monoclinic SnGeSiN₄ (Pm) by DFT-PBE → lattice constant a 8.203 Å, unit cell dimension b 3.147 Å, unit-cell edge length c 8.266 Å